Computed values

Task: estimate the HSE06 result for an N atom (bonded to 1 Si at 1.76 Å and 3 Ga at 1.98 to 2.04 Å; bonded to the added Si; 1.4 Å into the GaN from the interface at the Ga face (0001) of GaN) at a Ga dangling bond (backed by three N) with Si in place of the Ga (charge +1; spin moment 1 μB; 0.9 Å into the GaN from the interface at the Ga face (0001) of GaN) in a stack of SiO2 on the polar faces of GaN (remark: one small model of the interface).
Answer: IAO partial charge on N in the ground state -0.90 e